| Crystal | System | Functional | Remark | Result |
|---|---|---|---|---|
| [Co(C9H6NO)(H2O)4]⁺(aq) | octahedral, quartet, ligand bound by 1 phenolic O and 1 ring N; ligand, in any protonation state: 8-hydroxyquinolinate | ωB97M-V/SMD//B3LYP-D4 with no outer waters | - | Wiberg bond order from Co to the ligand's phenolic O 0.23; Co–N(ring) WBI 0.21; Co–O(water) Wiberg bond order 0.14 |
| Lu-substituted polar orthorhombic HfO2 with Lu on 6.25% of cation sites and 1.56% of the O sites vacant to compensate it | εxx = εyy = +2% referred to the polar phase's (111) plane, this phase's own lowest-energy orientation, one SQS realization, Hf30Lu2O63 | PBEsol | not checked against measurements | total energy difference with respect to the Pca2_1 ferroelectric film 0.0 meV per formula unit |
| an O vacancy with added NH near the interface of amorphous Al2O3 on amorphous SiO2 | 0.6 Å into the amorphous Al2O3 from interface 1 | HSE06 | one site in one model | total spin magnetic moment (q = 0) 0.00 Bohr magnetons |
| reaction Ni(iPr-amd)2(g) + Al(CH3)3(g) + 1/2 H2(g) → NiAl(s) + 2 CH3CH(CH3)NC(CH3)NC(CH3)CH3(g) + 3 CH4(g) | iPr-amd: N,N'-diisopropylacetamidinate | optB88-vdW//rev-vdW-DF2 | this method missed its lab check, putting depositions too far uphill | reaction energy from total electronic energies -2.25 eV; reaction free energy at 200 °C with each gas at 1 bar -4.02 eV; reaction free energy at 300 °C with each gas at 1 bar -4.37 eV; reaction free energy at 400 °C with each gas at 1 bar -4.71 eV |
| indium phosphide | nearest-neighbor Mg(In)–Sn(In) pair, lowest formation energy configuration for each q | HSE06 | - | relaxation volume ΔV_rel of the 0 charge state -2.6 Å³; (dE_f/dε_∥)_min over orientations, (001) biaxial strain, tension positive, q = 0 8 meV/%; largest (most positive or least negative) strain derivative of the formation energy among defect orientations, (001) biaxial tension, q = 0 12 meV/%; strain derivative of the defect formation energy for uniaxial stress along [110] (tensile strain positive), charge state 0, minimum over defect orientations 3 meV/%; highest slope of formation energy vs. tensile strain among defect orientations, uniaxial stress along [110], charge 0 6 meV/% |
| reaction Al(N(CH3)2)(CH3O)* → Al(N(CH3)2)* + CH3O* on Al-terminated D023-ZrAl3(110) | - | harmonic transition-state theory on RPBE//rev-vdW-DF2 | - | log10 k_fwd (s⁻¹) at 200 °C 5.3; log10 k_fwd (s⁻¹) at 300 °C 6.7; log10 k_fwd (s⁻¹) at 400 °C 7.7; log10 of the reverse rate constant in s⁻¹ at 300 °C, per site at unit coverages 8.3 |
| gaseous SiMe3(hfac)⁻ | doublet, anion of: (hexafluoroacetylacetonato)trimethylsilane | ωB97X-D3(BJ) | - | ZPE correction 4.805 eV |
| a-InGaZnO (In:Ga:Zn = 2:1:3) | Zn atom (bonded to 4 O; 3.38 Å from the defect) at an O vacancy (charge 0; the missing O was bonded to 1 Ga and 3 Zn; nearest metals Ga at 1.6 Å, Zn at 1.7 Å, Zn at 1.9 Å, Zn at 2.4 Å and Zn at 3.4 Å) | HSE06 on r²SCAN geometries | such values missed their lab check; a learned potential made the glass | C_Q(⁶⁷Zn) 14.8 MHz |
| Ag(111) (clean surface) | ordered monolayer of the carboxylic acid C7H5F9O2 (R-COOH → RCOO* + ½ H2, R = 1H,1H,2H,2H-perfluorohexyl) | rev-vdW-DF2 | this kind of calculation missed its lab check | packing density with the lowest energy per molecule among 2.32, 2.78 and 3.47 3.47 molecules/nm² |
| monoclinic HfO2(-111) hydroxylated to 2.3 terminal OH/nm² and 2.3 bridging OH/nm², with 2.3 H2O/nm² | reaction O-H* + MoO2Cl2 → O-MoO2Cl* + HCl (first ligand exchange), 1.31 nm² surface cell | r²SCAN+rVV10 | other bonds change too | zero-point vibrational energy (ZPVE) correction to the energy of reaction, from separated reactants to separated products -0.11 eV |
| Si substituting for C close to the interface between SiO2 and 4H-SiC(11-20) | in 4H-SiC, 2.0 Å from interface 1, site coordinated by 4 Si | HSE06 | one site in one model; includes a wider rearrangement of the stack; this method missed its lab check | trap energy ET − EV for the +1/0 transition, with respect to the a-SiO2 valence band 3.13 eV; trap level (+1/0) below EC of a-SiO2 4.34 eV |
| barium and niobium co-doped HfO2, antipolar orthorhombic phase (Pbca), at 3.12% and 6.25% of cation sites, respectively | stress-free, Hf29Nb2BaO64 SQS supercell, one configuration | HSE06 on r²SCAN+rVV10 geometries | not checked against measurements | energy relative to the polar orthorhombic Pca2_1 phase -13.7 meV per formula unit |
| gas-phase dissociative ionization e⁻ + Zr(NMe2)(OH)3 → Zr(OH)3 + NMe2⁺ (rearranged) + 2 e⁻ | - | r²SCAN-D4//ωB97X-D3(BJ) | not checked against measurements | thermochemical threshold at 0 K 9.45 eV |
| reaction cyclo[CH(Si)CHCHCHCH]* → (Cp)* + Si* on Ni/Si-terminated NiSi(010) (axes b < a < c) | - | harmonic transition-state theory on rev-vdW-DF2 | this method missed its lab check on barriers | log10 k_fwd (s⁻¹) at 200 °C 8.8; log10 k_fwd (s⁻¹) at 300 °C 9.7; log10 k_fwd (s⁻¹) at 400 °C 10.3; log10 of the reverse rate constant in s⁻¹ at 300 °C, per site at unit coverages 6.8 |
| cleavage of the In–N bond by aqueous HF2⁻ in the In(OH)2(H2O)-NHIn(OH)2(H2O) cluster model of InN | 1 M etchant, 3 more waters treated explicitly, bond from the metal to the incoming group forms first | LC-ωPBE-D3(BJ)/SMD//B3LYP-D4 | this method missed its lab check; includes the metal's uptake of water; the metal may hold too few waters; forms with a further bridge, which can be much lower, were left out | relative Gibbs energy of the post-reaction complex (25 °C, separated reactants as zero) -62.0 kJ/mol |
| HfO2 (polar orthorhombic, No. 29) doped with La and V on 6.25% and 6.25% of the cation sites respectively | fully relaxed, one Hf28La2V2O64 special quasirandom structure (SQS), single-domain, x_1 along the long axis and x_3 along P, with P referenced to fluorite | HSE06 | not checked against measurements; uncertain, as one strain is very soft; functionals disagree widely | piezoelectric tensor component d33 0.1 pm/V |
| amorphous Al2O3 on cubic bixbyite In2O3(001) | O vacancy with 2 N in place of 2 O beside it (charge +4; 0.9 Å into the amorphous Al2O3 from the interface; nearest its centre are N at 0.9 Å, N at 1.1 Å and In at 2.3 Å) in a stack | PBEsol on HSE06 geometries | atoms' shifts narrowly missed their lab check; one small model of the interface; includes a wider rearrangement of the stack; atoms move off their sites | change in initial-state In 3d binding energy caused by the defect at one atom 3.9 Å from its centre 1.61 eV; defect-induced O 1s core-level binding energy shift (initial-state approximation, single atom at 4.0 Å from the defect centre, 3rd highest in value of 3 groups there) 0.29 eV; defect-induced initial-state O 1s binding-energy shift for one atom 4.0 Å from the defect center (2nd highest value among 3 site types at that distance) 0.53 eV; defect-induced initial-state O 1s binding-energy shift for one atom 4.0 Å from the defect center (highest value among 3 site types at that distance) 1.53 eV; change in initial-state Al 2p binding energy caused by the defect at one atom 4.0 Å from its centre 0.73 eV; change in initial-state Al 2p binding energy caused by the defect at one atom 4.1 Å from its centre 1.11 eV |
| hydroxyl-terminated wurtzite ZnO(0001) with bridging OH at a surface density of 5.6 nm⁻² | Si atom (bonded to H and 3 Cl, and to O of the surface) of intact adsorbed SiHCl3, surface coverage 0.92 nm⁻² | PBEsol ΔSCF on r²SCAN+rVV10 geometries | its lab check passed, but had no case like this; the slab has an unscreened polarization field; the slab's own field lowers the top's lines by roughly 0.2 eV against the substrate's; at best metastable, as a reacted form is lower; a bond of the surface opens | Si 2p3/2 core-level binding energy (CLBE, from the surface's pre-adsorption vacuum level, aligned to one measured peak) 105.93 eV |
| a shorted capacitor of tetragonal (P4mm) BaTiO3 (001) between Pt(001) electrodes | 17 cation planes thick, ending in BaO, at -3% biaxial strain, fcc Pt strained to fit the film, abrupt single-domain model, planes counted from the interface that the polarization points away from | r²SCAN+rVV10 | not checked against measurements | average atoms-in-molecules (AIM) charge per cation in cation layer 1 1.52 e; average atoms-in-molecules (AIM) charge per cation in cation layer 2 2.25 e; average atoms-in-molecules (AIM) charge per cation in cation layer 3 1.56 e; average atoms-in-molecules (AIM) charge per cation in cation layer 4 2.26 e; average atoms-in-molecules (AIM) charge per cation in cation layer 5 1.56 e; average atoms-in-molecules (AIM) charge per cation in cation layer 6 2.26 e |
| heavily magnesium-doped 3C-SiC (F-43m, doping concentration 1.5×10²¹ cm⁻³, 3.12% C-site substitution) | periodic impurity array (q = 0), undoped r2SCAN latt. params., site sym. 3m, w/o SOC | LAK on r²SCAN geometries | not checked against measurements; another form is close in energy, and other methods may prefer it | energy of the lowest VBM-derived level in the doped crystal relative to the undoped VBM -0.172 eV; weight of the lowest split VBM level in the spectral function 78 %; change in energy with doping of the next-to-lowest level arising from valence band edge splitting 1.574 eV; spectral weight in the next-to-lowest level arising from valence band edge splitting 10 % |
| the aqueous cleavage of the B-O bond of [BF3-OSiH3]⁻ (a cluster model of borosilicate glass) by water | 3 further explicit waters, in pure water, an alternative to the lowest path found, dissociative path | ωB97M-V/SMD//B3LYP-D4 | this method missed its lab check; rough, as a constrained structure stands in for a saddle | Gibbs free energy barrier at 25 °C (largest rise from the reactants or any preceding minimum) 166.1 kJ/mol |
| OH adsorbed on CsCl-type RuSi(110), Ru/Si termination, O precoverage 13.4 nm⁻² | 0.97 nm² surface supercell | rev-vdW-DF2 | the surface itself rearranges; the layer rearranges into a lower form than its reference; may include a further rebuilding of the surface | net adsorbate charge (Bader partitioning of the electron density) -0.77 e; Δφ on adsorption -0.20 eV; highest harmonic vibrational frequency of the adsorbate 3678 1/cm |
| amorphous oxide of In and Ga in the atomic ratio 1:2 | O atom (bonded to 3 In and 1 Ga; 3.66 Å from the defect) at an O vacancy holding two H (charge 0; as two H on metals; the missing O was bonded to 3 Ga; nearest metals Ga at 1.9 Å, Ga at 2.3 Å, Ga at 2.4 Å, Ga at 2.9 Å and Ga at 3.0 Å) | HSE06 on r²SCAN geometries | such values missed their lab check; a learned potential made the glass | ¹⁷O QCC (C_Q) 1.71 MHz |
| the reaction Al(iPr-amd)(CH3)* → Al(CH3)* + iPr-amd* on Al-terminated Ni2Al3(10-11) | iPr-amd: N,N'-diisopropylacetamidinate | rev-vdW-DF2 | this method puts whole depositions too far uphill | reaction energy with each species adsorbed separately -0.06 eV |